DFT results

When Cs2PaO2F5 (P1) is calculated with HSE, the theoretical E_g is 4.13 eV.
When Ga3PSe3 (Pc) is calculated with HSE, the theoretical E_g is 1.91 eV.
We ran DD-r²SCANH with spin-orbit coupling on Sr2SiP4 (I-42d) and found that its theoretical E_g is 1.63 eV.
When Os2PbLi2O7 (I4/mmm) is calculated with r²SCAN, the theoretical E_g is 0.71 eV.
When IrBiS3 (Pnma) is calculated with HSE, the theoretical E_g is 1.06 eV.
When YLa3N2Te3 (Cm) is calculated with r²SCANh, the theoretical E_g is 1.67 eV.
We ran DD-r²SCANH on CaSi2B2O8 (Pnma) and found that its theoretical E_g is 9.90 eV.
When Re4OsAl3 (P4/mmm) is calculated with r²SCAN, the theoretical E_g is 0.00 eV.
We ran HSE on TlGaCl4 (I41/a) and found that its theoretical E_g is 4.90 eV.
When double perovskite ScNaCs2F6 is calculated with HSE, the theoretical E_g is 9.44 eV.
We ran r²SCAN+U on VBaO2 (P4/mmm) and found that its theoretical E_g is 0.24 eV.
We ran GGA-PBE on Al2Li15Si3 (R3m) and found that its theoretical E_g is 0.00 eV.